Simulation summary

According to r2SCAN on r2SCAN+rVV10 geometries, the reaction Si-C + CH3OH → Si-OCH3 + H-C of one molecule with one Si-C bond in SiBCN glass (H atomic fraction 8%, model stoichiometry Si$_{28}$B$_{24}$N$_{54}$C$_{8}$H$_{10}$) (lowest found in a search over such bonds) (remark: the same calculation in r2SCAN+rVV10 missed its lab check on reaction energies; the glass is a bond-switching model; this glass's gap and easiest reactions may be those of defects; the attacked bond doesn't fully break) has a ΔE$_{r}$ with respect to the isolated gas molecule and the empty glass host (exothermic if < 0) of -2.64 eV.
At the r2SCAN+rVV10//rev-vdW-DF2 level, CH$_{3}$CH$_{2}$CH$_{2}$(ads) → CH$_{3}$CHCH$_{2}$(ads) + H(ads) on the Rh(100) surface (remark: the same calculation in rev-vdW-DF2 missed its lab check) shows an activation energy (E$_{a}$) relative to the adsorbed reactant state of 0.27 eV.
According to HSE06 ΔSCF on r2SCAN geometries, a Ga atom (neighbours O at 1.76, 1.83 and 1.92 Å; H at 1.67 Å; nearest metal Ga at 3.07 Å; 1.67 Å from the defect) at an O vacancy holding one H (charge +1; as H on metal; the missing O was bonded to 1 In and 2 Ga; nearest metals Ga at 1.6 Å, Ga at 2.0 Å, In at 2.5 Å, Ga at 3.3 Å and Ga at 3.6 Å) in non-crystalline In-Ga oxide of metal composition In:Ga = 1:5 (remark: not checked against measurements; a learned potential made the glass; without the cell's charged background, about 0.2 eV higher per unit of positive charge) has a ΔBE(Ga 2p) relative to the Ga mean in the defect-free film of -0.12 eV.
According to RPBE//r2SCAN+rVV10, the reaction O-Al(NMe2)2* + NH3 → O-Al(NH2)(NMe2)* + HNMe2 (co-reactant's ligand exchange; following O-H* + Al(NMe2)3 → O-Al(NMe2)2* + HNMe2; the grafted Al is bonded to one O and one OH of the surface) on α-cristobalite SiO$_{2}$(101) surface with 4.9 single silanol groups/nm² (1.63 nm² cell) (remark: not checked against measurements; includes a rearrangement of the surface) has a binding energy of the reactant to the surface (negative if bound) of -0.65 eV.
At the r2SCAN-D4//ωB97X-D3(BJ) level, the reactant complex of the gas-phase insertion MoBr4 + SiF2 → Mo(SiBrF2)Br3 (triplet) (remark: not checked against measurements) shows a H$_{rel}$ (298 K, separated reactants as zero) of -24.0 kJ/mol.
According to r2SCAN + T-matrix and Boltzmann transport, a Pb dopant on a Zn site in rhombohedral ZnInGaO$_{4}$ in No. 160 (ordered model, charge +2, no free-carrier scattering, 1e20 defects/cm³, averaged over directions) (remark: this method missed its lab check on dopants that give free carriers; the defect's scattering is probably a little low; the real, disordered material conducts heat much less well) has a κ$_{lat}$ at 300 K with the defect modeled as a pure force-constant perturbation of 21.0 W m-1 K-1.
According to r²SCAN, an In atom (bonded to 6 O; 2.73 Å from the defect) at interstitial H (charge +1; as a hydroxyl; nearest metals Zn at 2.5 Å, In at 2.6 Å, In at 2.7 Å, In at 2.9 Å and In at 3.1 Å) in non-crystalline In-Zn oxide of metal composition In:Zn = 5:1 (remark: not checked against measurements; a learned potential made the glass; without the cell's charged background, about 0.2 eV higher per unit of positive charge; with the core hole its sign may differ) has an initial-state chemical shift of the In 1s binding energy from its mean in the defect-free film of -0.21 eV and a change in the atom's initial-state In 1s binding energy on introducing the defect of -0.01 eV.
At the HSE06-D3(BJ)//r2SCAN+rVV10 level, the ligand transfer F* + In(CH3)3 → CH3* + InF(CH3)2, which hands CH3 to a top Zr atom (originally bonded to 6 F) on ZrF$_{4}$($\bar{1}$11) in the β phase (1.80 nm² cell) (remark: not checked against measurements; a ligand has nearly transferred in the adsorbed state) shows an adsorption energy E$_{ads}$ prior to reaction, with negative values for exothermic adsorption of -0.87 eV.
At the DFT-LDA level, perovskite SrHfO3 with 1 Cd for Sr in 8 formula units (stress-free, space group P-4m2, pseudocubic axes a ≤ b ≤ c) (remark: the same calculation in r2SCAN+rVV10 missed its lab check) shows a wavenumber of the soft transverse optical phonon polarised along a of 36 cm⁻¹, a soft-mode wavenumber along b of 36 cm⁻¹, a soft phonon frequency for polarization along c of 39 cm⁻¹, a soft-mode dielectric strength normalised to the sum over all polar phonons (E ∥ a) of 0.28, a ratio of the soft-mode dielectric strength to the ionic permittivity along b of 0.28 and a soft-mode fraction of the ionic dielectric constant along c of 0.63.
According to PBEsol on HSE06 geometries, a Li dopant on a Zn site neighboring a Cu dopant on a Zn site in B4 ZnO (charge 0, spin 1, about Cs symmetry, nucleus: Zn with 4 O at 1.96 to 1.97 Å, 3.21 Å from the atom with the most spin, mean of 2 alike) has a zinc-67 nuclear quadrupole coupling constant (NQCC) of 4.11 MHz and an atomic spin population (Voronoi partitioning) of 0.012 electrons.
According to HISS, an Al dopant on an Y site in cubic Y$_{2}$O$_{3}$ (on the Y site with 6 O neighbours at a mean 2.28 Å, net spin 2 μB at charge +2 and 1 μB at charge +1) has a mass-weighted displacement ΔQ between charge states +2 and +1 of 2.73 amu^½ Å and a maximum atomic displacement between charge states +2 and +1 of 0.16 angstrom.
At the ωB97M-V/SMD//B3LYP-D4 level, Si–N bond cleavage in the silicon nitride cluster model Si(NHSiH$_{3}$)(NH$_{2}$)$_{2}$-NH$_{2}$ by HF with H$_{3}$PO$_{4}$ in aqueous solution (3 further explicit waters, etchant at 1 mol/L, its parts already together, associative path) (remark: this method missed its lab check) shows a ΔE$_{elec}$ of the reactant complex vs. separated reactants of -82.4 kJ/mol, a ΔE$_{elec}$ of TS1 (Si-O formation) vs. separated reactants of -84.2 kJ/mol, a ΔE$_{elec}$ of the first intermediate (adduct) vs. separated reactants of -159.7 kJ/mol, a ΔE$_{TS2}$ vs. isolated reactants, Si-F formation + H transfer of -95.4 kJ/mol, an INT2 (adduct) electronic energy relative to infinitely separated reactants of -167.4 kJ/mol and a TS3 electronic energy (H transfer, vs. free reactants) of -164.9 kJ/mol.
According to TASK on r2SCAN geometries, V-doped InGaZnO$_{4}$ (R3m, 11.1% of Ga sites substituted, 1.4×10²¹ cm⁻³) (crystal with Ga and Zn in separate layers, periodic array of neutral dopants, at the undoped r2SCAN lattice, site symmetry m, no spin-orbit coupling) (remark: not checked against measurements; another form is close in energy, and other methods may prefer it) has a folding-corrected conduction band slope dE/dk relative to the undoped band's, at the energy one electron per dopant would fill up to of 0.95, an unfolded conduction band (CB) weight at the Fermi level for an electron density equal to the dopant density of 92 %, a fraction of conduction-band weight on vanadium at the level one electron per dopant would fill to of 4.5 % and a projected weight of the undoped conduction band on the atom to be replaced, at the level one electron per dopant would reach of 2.1 %.
According to HSE, a Ge atom (bonded to 4 Ge at 2.45 to 2.50 Å; 3.2 Å from the defect's centre; 2.0 Å into the Ge from the interface) at interstitial H (charge +1; 4.1 Å into the Ge from the interface) in a stack of GeO$_{2}$/Ge(001) (remark: one small model of the interface) has a germanium partial atomic charge (IAO scheme, ground state) of -0.06 e.
At the LDA on rescaled PBEsol geometries level, cubic TiN(335) in No. 225 (unreconstructed, vicinal to Ti-ended (111), lowest-energy edge termination in PBEsol at midway chemical potentials, whose least coordinated atom is N with 3 neighbours, with 1.3 more N atoms per period than the crystal and its terraces would have) (remark: not checked against measurements) shows an E$_{surf}$ (chemical potentials midway between the pure elements' limits) of 3.7 J m⁻².
According to HSE, wurtzite GaN alloyed with Mg and Sn at 12.5% and 12.5% of the cation sites, respectively (stress-free, one quasi-random Ga36Mg6Sn6N48 cell) (remark: this method missed its lab check) has a theoretical band-gap energy (counting any defect levels) of 2.1 eV.